First-principles data

Task: estimate the rev-vdW-DF2//r2SCAN+rVV10 result for the reaction C6H4N3* + H2O → benzotriazole + OH* at a full inhibitor layer of benzotriazole (bound by benzotriazole → C6H4N3* + ½ H2; 4.7 per nm²) on clean Cu(111) (simulation cell cross-section 1.48 nm²) (remark: r2SCAN+rVV10 missed its lab check on layers' densities and losses; includes a rearrangement of the surface).
Answer: activation barrier (from the adsorbed state) 0.07 eV

Q: What does r2SCAN-D4//ωB97X-D3(BJ) give for the gas-phase DEA reaction SbHCl2 + e⁻ → SbCl2 + H⁻ (remark: not checked against measurements)?
A: The thermochemical threshold energy at 0 K is 1.83 eV.